Simulation summary

HSE06 + spin-orbit coupling gives holes in C (R-3m) a Seebeck coefficient at 900 K (doping 1e+18 per cm³) of -2 μV/K, a Seebeck coefficient at 900 K (doping 1e+19 per cm³) of 3 μV/K and a Seebeck coefficient at 900 K (doping 1e+20 per cm³) of 45 μV/K. r²SCAN gives beta-Ta (P4̄2₁m, tetragonal) a rms displacement along one axis at 0 K (Ta) of 0.029 Å. r²SCAN+U gives In2AlMoO6 (R3) (at 300 K) a lattice thermal conductivity within one 100 nm grain (a) of 6.1 W/(m K), a lattice thermal conductivity within one 100 nm grain (b) of 6.1 W/(m K) and a lattice thermal conductivity within one 100 nm grain (c) of 5.6 W/(m K). r²SCAN predicts that the Ga 2p core level of monoclinic GaAlO3 (C2/m) (reference: gallium, in space group 64) has a binding energy from the valence band top of 1115.72 eV, a binding energy shift of -0.68 eV, an initial state part of the shift of -3.03 eV and a screening part of the shift of 2.35 eV. r²SCAN+rVV10 predicts that monoclinic NaC₆O₂Br₄ (P2₁/c, monoclinic) has a rms displacement along one axis at 0 K (Na) of 0.075 Å, a rms displacement along one axis at 0 K (C) of 0.058 Å, a rms displacement along one axis at 0 K (O) of 0.068 Å and a rms displacement along one axis at 0 K (Br) of 0.052 Å. r²SCAN+rVV10 predicts that trigonal Mg₂Al₂Te₂Se₃ (P3̄m1, trigonal) has a rms displacement at 298 K (Mg, c) of 0.128 Å, a rms displacement at 298 K (Mg, perpendicular to c) of 0.126 Å, a rms displacement at 298 K (Al, c) of 0.117 Å, a rms displacement at 298 K (Al, perpendicular to c) of 0.112 Å, a rms displacement at 298 K (Te, c) of 0.120 Å and a rms displacement at 298 K (Te, perpendicular to c) of 0.106 Å. r²SCAN + spin-orbit coupling gives hole carriers in orthorhombic BaCuScTeSe₂ (Cmcm, orthorhombic) (remark: The undoped crystal's own electrons and holes change the coefficient by 10 μV/K or more up to 10¹⁸ per cm³ at 600 K and up to 10¹⁹ at 900 K, and the second set's often at heavier doping and lower temperature too. Those values hang on the gap, and on giving electrons and holes the same relaxation time. r2SCAN usually makes a gap too narrow. HSE06 gives these bands a gap of 0.93 eV) a highest power factor over relaxation time (300 K) of 4.3 ×10¹⁰ W/(m K² s), a highest power factor over relaxation time (600 K) of 11 ×10¹⁰ W/(m K² s) and a highest power factor over relaxation time (900 K) of 20 ×10¹⁰ W/(m K² s). r²SCAN+rVV10 and r²SCAN gives Ca(SCN)2·4H2O (P3221) an electron Frohlich coupling of 3.64, an electron polaron binding of 150 meV, an electron polaron mass of 1.8 m_e and a mean longitudinal polar phonon of 39 meV. r²SCAN predicts that orthorhombic Bi₂ZrO₅ (bismuth zirconium oxide) (Pnma, orthorhombic) (remark: has imaginary modes; without LO-TO splitting) has a highest zone-center phonon frequency of 611 cm-1. r²SCAN gives double perovskite Ca₂MgTeO₆ (temp. 300 K) a lattice thermal conductivity within one 100 nm grain (a) of 4.3 W/(m K), a lattice thermal conductivity within one 100 nm grain (b) of 4.1 W/(m K) and a lattice thermal conductivity within one 100 nm grain (c) of 4.5 W/(m K). r²SCAN gives monoclinic NaSr₂IO₆ (P2₁/c, monoclinic) (temp. 600 K) a frequency below which heat is carried (50%) of 49 cm-1 and a frequency below which heat is carried (90%) of 166 cm-1. r²SCAN+rVV10 predicts that tetragonal Hf₃Se₂ (hafnium selenide) (I4/mmm, tetragonal) has a formation energy of -1.08 eV/atom. r²SCAN + spin-orbit coupling predicts that hole carriers in elpasolite (K₂NaAlF₆) (remark: The holes are so heavy that they may hop rather than move in bands, which the calculation assumes) has a highest power factor over relaxation time (300 K) of 27 ×10¹⁰ W/(m K² s), a highest power factor over relaxation time (600 K) of 30 ×10¹⁰ W/(m K² s) and a highest power factor over relaxation time (900 K) of 27 ×10¹⁰ W/(m K² s). r²SCAN gives monoclinic Mg₂HfZrN₄ (magnesium hafnium zirconium nitride) (P2/m, monoclinic) (temp. 300 K) a lattice thermal conductivity of 12 W/(m K), an isotopically pure lattice thermal conductivity of 13 W/(m K), a lattice thermal conductivity in 100 nm grains of 7.5 W/(m K), a lattice thermal diffusivity of 4.4 mm²/s, an isochoric heat capacity of 2.79 MJ/(m³ K) and a heat capacity weighted anharmonic linewidth percent of frequency of 2.0. r²SCAN+rVV10 and r²SCAN predicts that monoclinic NbS₄ (niobium sulfide) (C2/c, monoclinic) has a strongest infrared line of 329 cm-1, a strongest infrared line's intensity of 164 km/mol, a total infrared intensity of 265 km/mol and a highest polar longitudinal frequency of 535 cm-1. r²SCAN gives triclinic Sr₂WN₃ (strontium tungsten nitride) (P1̄, triclinic) a rms displacement along one axis at 298 K (Sr) of 0.090 Å, a rms displacement along one axis at 298 K (W) of 0.068 Å and a rms displacement along one axis at 298 K (N) of 0.101 Å. r²SCAN predicts that tetragonal GdBi₂O₄I (P4/mmm, tetragonal) has a net magnetic moment of 0.00 μB/atom. r²SCAN+U gives tetragonal Mg₃₀ZnFeO₃₂ (magnesium zinc iron oxide) (P4/mmm, tetragonal) a rms displacement at 298 K (O, c) of 0.063 Å and a rms displacement at 298 K (O, perpendicular to c) of 0.063 Å. r²SCAN gives triclinic Y₂MoO₃(SeO₃)₃ (P1̄, triclinic) a formation energy of -2.07 eV/atom. r²SCAN+rVV10 gives monoclinic CuZn(OH)₃Cl (P2₁/m, monoclinic) a rms displacement along one axis at 298 K (Cu) of 0.101 Å, a rms displacement along one axis at 298 K (Zn) of 0.106 Å, a rms displacement along one axis at 298 K (O) of 0.103 Å, a rms displacement along one axis at 298 K (H) of 0.170 Å and a rms displacement along one axis at 298 K (Cl) of 0.126 Å. r²SCAN predicts that MgZnSeS (R3m) has a powder d of 7.01 pm/V, a largest d with pump and harmonic polarised alike of 10.2 pm/V and a Miller ratio of 0.115 pm/V. r²SCAN + spin-orbit coupling predicts that negative charge carriers (e⁻) in α-HgI₂ (P4₂/nmc, tetragonal) has a Seebeck coefficient at 300 K (doping 1e+18 per cm³) of -295 μV/K, a Seebeck coefficient at 300 K (doping 1e+19 per cm³) of -123 μV/K and a Seebeck coefficient at 300 K (doping 1e+20 per cm³) of -34 μV/K. r²SCAN predicts that orthorhombic CaSeO₄ (Cmce, orthorhombic) has a strongest infrared line of 856 cm-1, a strongest infrared line's intensity of 591 km/mol, a total infrared intensity of 2796 km/mol and a highest polar longitudinal frequency of 956 cm-1. r²SCAN predicts that cubic La₃S₄ (lanthanum sulfide) (I4̄3d, cubic) has an electron phonon coupling lambda of 1.61, a three lowest branches share of lambda of 17 %, a superconducting temperature of 16 K, a superconducting temperature anisotropic of 17 K, a superconducting temperature by McMillan's formula of 15 K and a superconducting temperature by Allen and Dynes formula of 17 K. Experiment gives it a superconducting temperature of 8.3 K.